compound, symmetry, system, method, remark, result
Ca2MgAl3, #166, -, DFT-r2SCAN, -, density of states within about 0.4 eV of the Fermi level 0.496 states/eV per atom
L12 TiRh3, -, "indium substitutional on titanium (In_Ti), 1 in 8", r²SCAN+SOC, -, density of states within about 0.4 eV of the Fermi level 0.837 states/eV per atom
Ba2Pd3AgSb4, #115, "neutral interstitial barium (Ba_i), 30-atom cell", HISS, -, density of states within about 0.4 eV of the Fermi level 0.351 states/eV per atom
Ti4AgZn, #123, -, optB88-vdW, -, density of states within about 0.4 eV of the Fermi level 0.881 states/eV per atom
Y2AgGa9, P4/mmm, "neutral H interstitial, 24-atom cell", DFT (LDA), -, density of states within about 0.4 eV of the Fermi level 0.330 states/eV per atom
HfZr5N6, #187, "lead substitutional on zirconium (Pb_Zr) (site 1 of 3), 1 in 20", DFT-r2SCAN, -, density of states within about 0.4 eV of the Fermi level 0.260 states/eV per atom
PdAgF4, #14, "neutral interstitial palladium (Pd_i), 24-atom cell", DFT-r2SCAN, "doubtful: the average over energy may be far from the value at the Fermi level itself, and can even change the other way", density of states within about 0.4 eV of the Fermi level 0.362 states/eV per atom
SrPd4Si, Pmma, -, DFT-HSE06, -, density of states within about 0.4 eV of the Fermi level 0.252 states/eV per atom
BaCo2P4, I4/mmm, -, DFT-r2SCAN, -, density of states within about 0.4 eV of the Fermi level 0.581 states/eV per atom
NbSiC2, Pmn21, -, vdW-DF-C09, -, density of states within about 0.4 eV of the Fermi level 0.457 states/eV per atom
ScNb2Rh9, #123, -, vdW-DF-cx, -, density of states within about 0.4 eV of the Fermi level 0.812 states/eV per atom
MnAsS4, -, "neutral arsenic-on-sulfur antisite defect (As_S) (next to 1 As and 2 Mn) in a sheet, 36-atom cell", DFT-HSE06, -, density of states within about 0.4 eV of the Fermi level 0.156 states/eV per atom; spin polarisation near the Fermi level -18.42 %; net spin moment of the cell 13.81 μB; largest spin moment on one atom 3.340 μB